DFT results

| formula | symmetry | method | remark | result |
|---|---|---|---|---|
| HfIn2C | P63/mmc, No. 194 | r2SCAN | - | bulk modulus B0 103 GPa |
| KPF6 | R-3, No. 148 | HSE06 | - | calculated Eg (direct) 9.741 eV; direction-averaged hole mass mh (harmonic mean) 4.464 m_0 |
| TiNi3 | Pmmn | SevenNet-l3i5 (machine-learned potential) | without LO-TO splitting | highest-frequency Γ mode without LO–TO splitting 261 cm⁻¹ |
| Sr3In3Ge2NbO14 | P321, No. 150 | r2SCAN0 | - | calculated VBM–CBM gap 5.51 eV |